{"compound": "dissociation of adsorbed MoOF into adsorbed MoO and F on Mo(111)", "method": "optB88-vdW//rev-vdW-DF2", "remark": "the same calculation in rev-vdW-DF2 missed its lab check", "activation barrier from the adsorbed reactant [eV]": 0.40}
{"compound": "reaction Ru(Me-amd)(CO)* → Ru(CO)* + Me-amd* on Ru(10-11)", "system": "Me-amd: N,N'-dimethylacetamidinate", "method": "r2SCAN+rVV10//rev-vdW-DF2", "remark": "the same calculation in rev-vdW-DF2 missed its lab check; close to its periodic image, so may depend on the cell's size", "activation barrier from the adsorbed reactant [eV]": 0.52}